Simulation summary

Compound & Space group & System & Method & Remark & Result \\
\hline
monoclinic rubidium potassium iron oxide Rb$_4$K$_2$Fe$_2$O$_5$ & #12 & - & r2SCAN+U and HSE06 & - & electronic part of the relative permittivity (ε$_{el}$) 3.05; ionic part of the relative permittivity 6.89; index of refraction 1.75; optical birefringence 0.064; sub-bandgap reflectance 0.074; electronic contribution to the polarizability 27.0 Å³ per formula unit \\
orthorhombic silver mercury tin selenide Ag$_2$HgSnSe$_4$ & #31 & - & r2SCAN + SOC & The undoped crystal's own electrons and holes change the coefficient by 10 μV/K or more up to 10¹⁹ per cm³ at 300 K, up to 10²⁰ at 600 K and up to 10²⁰ at 900 K, and the second set's often at heavier doping and lower temperature too. Those values, of which some even have their sign reversed, hang on the gap, and on giving electrons and holes the same relaxation time. r2SCAN usually makes a gap too narrow. HSE06 gives these bands a gap of 0.41 eV & intrinsic carrier concentration at 300 K 1.4e+18 cm^-3; intrinsic carrier concentration at 600 K 5.3e+18 cm^-3; intrinsic carrier concentration at 900 K 1.3e+19 cm^-3 \\
triclinic scandium niobium oxide Sc$_{11}$Nb$_3$O$_{24}$ & #1 & - & DFT (r2SCAN) & without LO-TO splitting & maximum zone-center phonon frequency (no LO-TO splitting) 807 cm-1 \\
monoclinic SrZrSi$_2$O$_7$ & #14 & evaluated at temperature T = 600 K & DFT (r2SCAN) & - & lattice thermal conductivity 1.9 W m-1 K-1; isotopically pure κ$_{ph}$ 1.9 W m-1 K-1; lattice thermal conductivity of a polycrystal with 100 nm grains 1.7 W m-1 K-1; lattice contribution to the thermal diffusivity 0.71 mm²/s; heat capacity at constant volume (C$_v$) 2.73 MJ/(m³ K); heat-capacity-weighted relative anharmonic linewidth (% of phonon frequency) 3.9 \\